r²SCAN run on orthorhombic HfTi [Cmcm, orthorhombic] finished: modulus of the titanium nuclear quadrupole coupling e²Qq/h = 4.01 MHz, highest-frequency Ti NQR line = 0.853 MHz